{"formula": "MnPt5Sn", "sg": "P4/mmm", "case": "neutral Vac_Mn", "xc": "r2SCAN with the RPA's correction", "manganese vacancy energy E_vac with the random-phase approximation (RPA) correction [eV]": 3.40}